Computed values

triclinic Li3WO4(OH) (P1, triclinic); r2SCAN; ρ_calc 5.03 g/cc; decomposition energy ΔE_d (compound minus competing phases) 9 meV atom⁻¹; atomization energy per atom 5.12 eV atom⁻¹
orthorhombic BaY2TiO6 (Cmc21, orthorhombic); r2SCAN; ρ_calc 4.88 g/cc; decomposition energy ΔE_d (compound minus competing phases) 112 meV atom⁻¹; atomization energy per atom 6.73 eV atom⁻¹
hexagonal Ti2GeO2 (P63/m, hexagonal); r2SCAN; ρ_calc 5.17 g/cc; decomposition energy ΔE_d (compound minus competing phases) 173 meV atom⁻¹; atomization energy per atom 5.91 eV atom⁻¹; D(E_F) 0.46 per eV per atom
rhombohedral Lu2Co15Ru2 (R-3m, rhombohedral); PBEsol; ρ_calc 10.26 g/cc; D(E_F) 1.23 per eV per atom
orthorhombic Sr3Lu2Fe2Nb2As2N6S (Immm, orthorhombic); r2SCAN; ρ_calc 6.12 g/cc; decomposition energy ΔE_d (compound minus competing phases) 64 meV atom⁻¹; atomization energy per atom 5.42 eV atom⁻¹; D(E_F) 0.09 per eV per atom
orthorhombic Pt2IrO6 (Pnnm, orthorhombic); r2SCAN; ρ_calc 11.67 g/cc; decomposition energy ΔE_d (compound minus competing phases) 18 meV atom⁻¹; D(E_F) 0.21 per eV per atom
triclinic CuTiTeO5 (P-1, triclinic); r²SCAN+rVV10; ρ_calc 5.59 g/cc; decomposition energy ΔE_d (compound minus competing phases) 65 meV atom⁻¹; atomization energy per atom 5.06 eV atom⁻¹
PtSb4Si4Te11 (P1); r²SCAN+rVV10; ρ_calc 5.91 g/cc; decomposition energy ΔE_d (compound minus competing phases) 79 meV atom⁻¹; atomization energy per atom 3.33 eV atom⁻¹
triclinic BaCo4N2 (P-1, triclinic); r2SCAN; ρ_calc 6.65 g/cc; decomposition energy ΔE_d (compound minus competing phases) 98 meV atom⁻¹; atomization energy per atom 4.55 eV atom⁻¹; D(E_F) 0.58 per eV per atom
monoclinic lanthanum cobaltite (P21/m, monoclinic); r²SCAN+U; ρ_calc 7.09 g/cc; decomposition energy ΔE_d (compound minus competing phases) -29 meV atom⁻¹; vs experiment: LaCoO3 (R-3c): density 7280 kg/m³, or 7.28 g/cm³ (298 K, theoretical density from lattice constants)
Hf2TaC (P4/nmm); r2SCAN; ρ_calc 13.79 g/cc; decomposition energy ΔE_d (compound minus competing phases) 42 meV atom⁻¹; atomization energy per atom 7.61 eV atom⁻¹; D(E_F) 0.64 per eV per atom
tetragonal LiCoRuO4 (P4122, tetragonal); r²SCAN+U; ρ_calc 5.23 g/cc; decomposition energy ΔE_d (compound minus competing phases) 14 meV atom⁻¹
Cs2Cr3Se4 (Cm); r2SCAN; ρ_calc 4.46 g/cc; decomposition energy ΔE_d (compound minus competing phases) -11 meV atom⁻¹; atomization energy per atom 3.43 eV atom⁻¹
monoclinic Y2FeS5 (P21/c, monoclinic); r²SCAN+rVV10; ρ_calc 3.89 g/cc; decomposition energy ΔE_d (compound minus competing phases) 104 meV atom⁻¹; atomization energy per atom 5.25 eV atom⁻¹
monoclinic zirconyl nitrate (Pc, monoclinic); r²SCAN+rVV10; ρ_calc 2.73 g/cc; decomposition energy ΔE_d (compound minus competing phases) 78 meV atom⁻¹; atomization energy per atom 4.79 eV atom⁻¹
monoclinic GeSi2N4 (Cc, monoclinic); r2SCAN; ρ_calc 3.96 g/cc; decomposition energy ΔE_d (compound minus competing phases) 3 meV atom⁻¹
triclinic NiFe2Se3 (P-1, triclinic); r²SCAN+rVV10; ρ_calc 5.74 g/cc; decomposition energy ΔE_d (compound minus competing phases) 44 meV atom⁻¹; atomization energy per atom 4.13 eV atom⁻¹
triclinic Ti2CN4 (P-1, triclinic); r²SCAN+rVV10; ρ_calc 3.13 g/cc; decomposition energy ΔE_d (compound minus competing phases) 91 meV atom⁻¹; atomization energy per atom 6.35 eV atom⁻¹; D(E_F) 0.14 per eV per atom
monoclinic V4Rh (C2/m, monoclinic); r2SCAN; ρ_calc 7.70 g/cc; decomposition energy ΔE_d (compound minus competing phases) 54 meV atom⁻¹; atomization energy per atom 5.08 eV atom⁻¹; D(E_F) 0.69 per eV per atom
tetragonal MnNb4Te4 (P4/m, tetragonal); r2SCAN; ρ_calc 5.49 g/cc; decomposition energy ΔE_d (compound minus competing phases) -15 meV atom⁻¹; atomization energy per atom 4.72 eV atom⁻¹; D(E_F) 0.24 per eV per atom
rhombohedral Zr9C (R3m, rhombohedral); r2SCAN; ρ_calc 6.35 g/cc; decomposition energy ΔE_d (compound minus competing phases) 23 meV atom⁻¹; atomization energy per atom 6.08 eV atom⁻¹; D(E_F) 0.63 per eV per atom
tetragonal Sr4Ca2PbSnO2 (P4/mmm, tetragonal); r2SCAN; ρ_calc 5.07 g/cc; decomposition energy ΔE_d (compound minus competing phases) 35 meV atom⁻¹; atomization energy per atom 4.00 eV atom⁻¹; D(E_F) 0.01 per eV per atom
Mn2O3 (C2/c); r²SCAN+U; ρ_calc 5.09 g/cc; decomposition energy ΔE_d (compound minus competing phases) 54 meV atom⁻¹; vs experiment: Mn2O3 (bixbyite, Tl2O3 type, Ia-3): density 5.032 g/cm³ (298 K, X-ray density)
monoclinic BiCuVO6 (Pc, monoclinic); r²SCAN+rVV10; ρ_calc 6.88 g/cc; decomposition energy ΔE_d (compound minus competing phases) 198 meV atom⁻¹; atomization energy per atom 4.63 eV atom⁻¹